Computed values

TaSi2C3 (space group I-4m2), (100) surface, 6.3 Å thin film by GGA-PBEsol => E_vac − EF 4.30 eV
Ru5Zr4Y (space group P4/mmm), (110) surface, 9.2 Å thin film by GGA-PBEsol => N(E) within ~0.2 eV of EF 0.901 states/eV per atom
Mg3RhAg2 (space group P-3m1) by BLYP (remark: doubtful: it includes the strain energy of another functional's geometry) => enthalpy of formation -0.39 eV atom⁻¹
NiScC2 (space group P4/nmm) by SG4 => computed E_gap 0.00 eV